We ran r2SCAN+rVV10 on hexagonal MoS₂ (0001) on an orthorhombic perovskite NaMgF₃ (010) substrate and found that its work of separation is 0.328 J/m², its shortest distance across is 2.94 Å and its interface dipole is 0.0196 eV.